Q: What does r²SCAN+rVV10 give for NiAsSe$_{3}$ (C2/m, No. 12)?
A: The largest local moment is 1.29 μB, the saturation magnetisation μ_0M_s is 0.00 T and the energy of the lowest non-ferromagnetic order relative to the ferromagnetic state is -50 meV per magnetic atom.

Task: estimate the r²SCAN+rVV10 result for yttrium zirconium antimonide (YZrSb) (I4/mmm, No. 139) (remark: the magnetic order is undecided).
Answer: largest local moment 0.08 μB, saturation magnetisation μ_0M_s 0.05 T, absolute spin polarisation at the Fermi level 21 % and energy of the lowest non-ferromagnetic order relative to the ferromagnetic state 0.0 meV per magnetic atom